Computed values

Ba2SrSb2 [P-3m1] by PET-MAD-S 1.6 (machine-learned potential) => V/N 42.9 Å^3/atom